Calculated properties

rhombohedral HfTa₃O₆ (R-3, No. 148); DFT (r2SCAN) (remark: doubtful); electron effective mass m*: 3.11 mₑ
rhombohedral B₂PAs (R3m, No. 160), +2.4% equibiaxial strain in (10-10); hybrid DFT (HSE06); electron effective mass m*: 0.29 mₑ
anti-Ruddlesden–Popper Ca₄Bi₂O, under +1.2% shear between [001] and [100]; DFT (PBEsol); electron effective mass m*: 0.20 mₑ
monoclinic LiBi₂NbO₆ (P2₁/c, No. 14); DFT (r2SCAN); electron effective mass m*: 0.73 mₑ
RbKS5 (Cm), on the lattice of RbKSe5; N12; electron effective mass m*: 1.12 mₑ
orthorhombic ZrO₂ (zirconium dioxide) (Pnma, No. 62), in the TiO₂ lattice; DFT (PBEsol); electron effective mass m*: 1.21 mₑ
monoclinic Ag₂SiS₃ (P2₁/c, No. 14), ε = +3% along [010], all other strain components zero; DFT (PBEsol); electron effective mass m*: 0.23 mₑ
orthorhombic Al₂OTe₂ (Imm2, No. 44); DFT (PBEsol); electron effective mass m*: 0.37 mₑ
monoclinic RuO₄ (ruthenium tetroxide) (C2/c, No. 15); DFT-LDA; electron effective mass m*: 2.52 mₑ
Pb3SiO5 (I4/mcm); DFT (r2SCAN); electron effective mass m*: 0.59 mₑ
GeBi4Se7 (P-3m1); rev-vdW-DF2 (remark: doubtful: the gap is so narrow that the bands may be inverted); electron effective mass m*: 0.12 mₑ
rhombohedral SnGeO₃ (R-3, No. 148); rev-vdW-DF2; electron effective mass m*: 0.91 mₑ
tetragonal Pb₃Ti₂O₅F₄ (I4/mmm, No. 139), at a pressure of 8 GPa; DFT (PBEsol); electron effective mass m*: 0.60 mₑ
monoclinic SrZn₅Te₆ (C2/m, No. 12); DFT (PBEsol) (remark: doubtful: the gap is so narrow that the bands may be inverted); electron effective mass m*: 0.34 mₑ
monoclinic C₆H₅NO₃ (P2₁/m, No. 11); r2SCAN+D3(BJ)-ATM; electron effective mass m*: 2.27 mₑ
CsHgN3O6 (R3), -4.5% biaxial strain in the (0001) plane; TASK; electron effective mass m*: 0.41 mₑ